DFT results

r2SCAN run on LiCu2O3 in I-4m2, no. 119 finished: max. atomic moment = 0.22 Bohr magnetons, magnetisation μ_0M = 0.00 T, abs((N_↑ − N_↓)/(N_↑ + N_↓)) at E_F = 0.00 %, E(lowest non-FM order) − E(FM) = -8 meV per magnetic atom
r2SCAN+U run on nickel sesquioxide in R-3c, no. 167 finished: max. atomic moment = 1.17 Bohr magnetons, magnetisation μ_0M = 0.51 T, abs((N_↑ − N_↓)/(N_↑ + N_↓)) at E_F = 100 %
r2SCAN+U run on Mn2IrO6 in P4_2/mnm, no. 136 finished: max. atomic moment = 2.94 Bohr magnetons, magnetisation μ_0M = 0.65 T, abs((N_↑ − N_↓)/(N_↑ + N_↓)) at E_F = 100 %, E(lowest non-FM order) − E(FM) = 31 meV per magnetic atom
r2SCAN run on NbV2O3 in P4/mmm finished: max. atomic moment = 1.11 Bohr magnetons, magnetisation μ_0M = 0.00 T, abs((N_↑ − N_↓)/(N_↑ + N_↓)) at E_F = 0.00 %, E(lowest non-FM order) − E(FM) = -44 meV per magnetic atom